gaseous MoCl3
functional: ωB97M-V//PBE0-D3(BJ)
energy of the broken-symmetry doublet relative to the quartet: 62.2 kJ/mol

gaseous MoF3
functional: ωB97M-V//PBE0-D3(BJ)
energy of the broken-symmetry doublet relative to the quartet: 59.5 kJ/mol

gaseous CrCl3
functional: PBE0-D3(BJ)
energy of the broken-symmetry doublet relative to the quartet: 81.0 kJ/mol